Compound, Case, Theory, Remark, Mean Bader charge on the bonded O neighbors before the kick [e]
"rearranged form of bare monoclinic HfO2(001), then modified (O replaced by 2 Br: 0.9 per nm²)", "recoil ejection of HfBr from the surface, kick along the outward normal to the group HfBr as a whole with ligands that it shared with its neighbours, which has 5 Hf-O and 2 Br-Hf bonds to the surface and whose Hf lies 1.92 Å below the highest atom, 1.06 nm² cell at 0 K", r2SCAN, -, -1.27
"initially bare amorphous InGaZnO₄, then with 7.7 HF per nm² added", "recoil ejection of InF from the surface, InF kicked collectively along the outward normal, 3 In–O + 2 In–F bonds to the surface, In depth 1.80 Å below the top atom, cell area 1.16 nm², 0 K", r2SCAN, a learned potential made the glass, -1.27